Q: What does r2SCAN+rVV10 give for K2Sn2O3 in Pmna?
A: The ρ_calc is 4.20 g/cm^3, the energy relative to competing phases is 8 meV/atom and the cohesive energy is 4.10 eV per atom.
When K2Sn2O3 (rhombohedral, R-3m) is measured, the density is 3.98 g/cm³.